Simulation summary

1. tetragonal In<sub>2</sub>Ru (P4/mmm, tetragonal): r2SCAN unscreened free-carrier plasma energy ħω_p 5.83 eV, lowest bare plasma energy over all polarisations 5.03 eV, lowest-energy plasmon 12.47 eV, solar absorptance of an opaque sample 48 %, daylight transmittance of a 10 nm film 55 %, energy width ΔE of the hyperbolic window 0.00 eV
2. tetragonal SnPt<sub>4</sub> (I4/m, tetragonal): r2SCAN volume per atom 16.2 A^3/atom
3. triclinic ZrK<sub>4</sub>S<sub>4</sub> (P-1, triclinic): r²SCAN+SOC valence-band spin splitting 0.00 meV, linear-in-k valence-band spin-splitting parameter 0.00 eV Å, conduction band spin-splitting energy 0.00 meV, conduction-band spin-splitting constant α 0.00 eV Å
4. Li2AlBS4 (I-4): HSE06 calculated bandgap energy 4.07 eV
5. Sr2Pd6Ge3 (P-62m): r2SCAN avg. Bader charge (Sr) 1.40 e, avg. Bader charge (Pd) -0.47 e, avg. Bader charge (Ge) 0.00 e
6. rhombohedral MoNa<sub>2</sub>Cl<sub>6</sub> (R-3, rhombohedral): HSE06 calculated smallest direct band-gap energy E<sub>g</sub>,dir 1.64 eV
7. cubic AlTlCs<sub>2</sub>F<sub>6</sub> (Fm-3m, cubic): r2SCAN average QTAIM atomic volume of Cs 33.5 Å³, average QTAIM atomic volume of Tl 26.5 Å³, average QTAIM atomic volume of Al 3.0 Å³, average QTAIM atomic volume of F 14.7 Å³
8. monoclinic Sn<sub>3</sub>RaS<sub>4</sub> (Pm, monoclinic): r²SCAN+rVV10 formation enthalpy -0.95 eV atom⁻¹